Calculated properties

Compound, Symmetry, System, Functional, Remark, Result
BePb4S5, R-3m, -, MS1, -, electronic DOS in a window of about ±0.2 eV centered on the Fermi energy 0.019 states/eV per atom
yttrium nickel silicide (YNi3Si2), "Cmmm, No. 65", -, DFT-HSE06, -, electronic DOS in a window of about ±0.2 eV centered on the Fermi energy 0.435 states/eV per atom
intermetallic W3Rh5, "Amm2, No. 38", at 1.5 GPa, DFT-PBEsol, -, electronic DOS in a window of about ±0.2 eV centered on the Fermi energy 0.784 states/eV per atom
intermetallic CoNi5, "P4/mmm, No. 123", -1.6% uniaxial strain along [110], HSE03, -, electronic DOS in a window of about ±0.2 eV centered on the Fermi energy 0.445 states/eV per atom; DOS spin polarization near EF -56.83 %; highest spin moment of any atom 2.205 μ_B
Ag2ThAu2Se4, C2/m, -, DFT-r2SCAN, -, electronic DOS in a window of about ±0.2 eV centered on the Fermi energy 0.074 states/eV per atom
intermetallic YScCu, "P4/nmm, No. 129", -, DFT (LDA), -, electronic DOS in a window of about ±0.2 eV centered on the Fermi energy 1.264 states/eV per atom
intermetallic ZrPtGa, "P6_3/mmc, No. 194", -, BEEF-vdW, -, electronic DOS in a window of about ±0.2 eV centered on the Fermi energy 0.548 states/eV per atom
titanium molybdenum rhenium sulfide (TiMoReS6), "Cm, No. 8", at 3 GPa, HSE06+D3(BJ), -, electronic DOS in a window of about ±0.2 eV centered on the Fermi energy 0.121 states/eV per atom
iridium boride (IrB), "P6_3/mmc, No. 194", -, DFT-PBEsol, -, electronic DOS in a window of about ±0.2 eV centered on the Fermi energy 0.144 states/eV per atom
lanthanum aluminum sulfide (La2Al2S), "R-3m, No. 166", on the lattice of La2Al2Se, DFT-PBEsol, -, "electronic DOS in a window of about ±0.2 eV centered on the Fermi energy 0.415 states/eV per atom; Drude plasma energy ħω_p averaged over directions 2.621 eV; bare in-plane plasma frequency ωp,ab 2.587 eV; c-axis Drude plasma frequency 2.689 eV; orientation-averaged ρλ product 32.05 10⁻¹⁶ Ω m²; ρλ perpendicular to the c-axis 33.11 10⁻¹⁶ Ω m²"
intermetallic AlLa3Y2, "P4/mmm, No. 123", -, DFT (LDA), -, electronic DOS in a window of about ±0.2 eV centered on the Fermi energy 1.242 states/eV per atom
Hf2GeN, P63/mmc, +1.2% biaxial strain in the (0001) plane, LAK, -, "electronic DOS in a window of about ±0.2 eV centered on the Fermi energy 0.344 states/eV per atom; average in-plane normal stress (+ tensile, − compressive) 2.448 GPa"
intermetallic ZrRuAuZn, "Pmmm, No. 47", -, DFT-r2SCAN, -, electronic DOS in a window of about ±0.2 eV centered on the Fermi energy 0.491 states/eV per atom; average Fermi velocity 4.592 10⁵ m/s; Drude plasma energy ħω_p averaged over directions 4.405 eV; orientation-averaged ρλ product 13.14 10⁻¹⁶ Ω m²
intermetallic La2PtAgZn4, "Amm2, No. 38", -, optB88-vdW, -, electronic DOS in a window of about ±0.2 eV centered on the Fermi energy 0.629 states/eV per atom
sodium rhodium fluoride (NaRhF6), "R-3, No. 148", -, DFT-PBEsol, -, electronic DOS in a window of about ±0.2 eV centered on the Fermi energy 0.770 states/eV per atom; DOS spin polarization near EF -99.92 %; highest spin moment of any atom 1.018 μ_B
intermetallic MoIr, "P4/mmm, No. 123", -, HSEsol, -, electronic DOS in a window of about ±0.2 eV centered on the Fermi energy 0.353 states/eV per atom; average Fermi velocity 9.879 10⁵ m/s
barium lanthanum oxide (Ba3LaO4), "I4/mmm, No. 139", -, OFR2, -, electronic DOS in a window of about ±0.2 eV centered on the Fermi energy 0.241 states/eV per atom
AlBAsSb, "R3m, No. 160", -, TASK, doubtful: the cell's symmetry or starting geometry may have kept it from a lower structure, electronic DOS in a window of about ±0.2 eV centered on the Fermi energy 0.082 states/eV per atom
intermetallic Pt2CuAl, "Pmmm, No. 47", -, LAK, -, electronic DOS in a window of about ±0.2 eV centered on the Fermi energy 0.222 states/eV per atom; average Fermi velocity 9.025 10⁵ m/s
TiFeCoSi, F-43m, -, r²SCAN+SOC, -, electronic DOS in a window of about ±0.2 eV centered on the Fermi energy 0.405 states/eV per atom; highest spin moment of any atom 0.750 μ_B; maximum absolute m_orb over all atomic sites 0.010 μ_B
SrMgYWO6, "Cm, No. 8", on the lattice of CaMgYWO6, vdW-DF-C09, -, electronic DOS in a window of about ±0.2 eV centered on the Fermi energy 0.524 states/eV per atom
intermetallic Ag2Cu3Zn, "P4/mmm, No. 123", -, DFT-r2SCAN, -, electronic DOS in a window of about ±0.2 eV centered on the Fermi energy 0.282 states/eV per atom
intermetallic Ta3TiW4, "P4/mmm, No. 123", -, LAK, -, electronic DOS in a window of about ±0.2 eV centered on the Fermi energy 1.029 states/eV per atom
Cu2VTeS3, "Cm, No. 8", +1.5% biaxial strain in the (001) plane, vdW-DF-cx, -, "electronic DOS in a window of about ±0.2 eV centered on the Fermi energy 0.539 states/eV per atom; strain energy Es 2.036 meV atom⁻¹; average in-plane normal stress (+ tensile, − compressive) 1.101 GPa"
cobalt boride (CoB2), "P6_3/mmc, No. 194", on the lattice of RuB2, r²SCAN+SOC, -, electronic DOS in a window of about ±0.2 eV centered on the Fermi energy 0.652 states/eV per atom
intermetallic TiNbMo2, "Pm, No. 6", -, DFT-HSE06, -, electronic DOS in a window of about ±0.2 eV centered on the Fermi energy 0.806 states/eV per atom; average Fermi velocity 4.600 10⁵ m/s
calcium zinc germanide (CaZnGe), "P4/nmm, No. 129", -, DFT (LDA), -, electronic DOS in a window of about ±0.2 eV centered on the Fermi energy 0.178 states/eV per atom
LaPdGe2Sn, "I4mm, No. 107", -, r²SCAN+rVV10, -, electronic DOS in a window of about ±0.2 eV centered on the Fermi energy 0.256 states/eV per atom
intermetallic TaPd2Al, "P4/mmm, No. 123", +2% biaxial strain in the (001) plane, DFT (LDA), -, "electronic DOS in a window of about ±0.2 eV centered on the Fermi energy 0.602 states/eV per atom; average Fermi velocity 5.395 10⁵ m/s; strain energy Es 6.757 meV atom⁻¹; average in-plane normal stress (+ tensile, − compressive) 3.776 GPa"
Ca6PtAg, Amm2, -, DFT (LDA), -, electronic DOS in a window of about ±0.2 eV centered on the Fermi energy 0.792 states/eV per atom
ZrZnAl2, P4/mmm, -, DFT-r2SCAN, -, electronic DOS in a window of about ±0.2 eV centered on the Fermi energy 0.230 states/eV per atom; average Fermi velocity 8.814 10⁵ m/s
iron silver oxide (FeAgO4), "I-4, No. 82", -, OFR2, -, electronic DOS in a window of about ±0.2 eV centered on the Fermi energy 0.480 states/eV per atom; DOS spin polarization near EF 78.91 %; highest spin moment of any atom 0.788 μ_B